Computed values

URh2Si2 (P4/nmm, #129); PET-OMat-S (machine-learned potential); bulk elastic modulus 158 GPa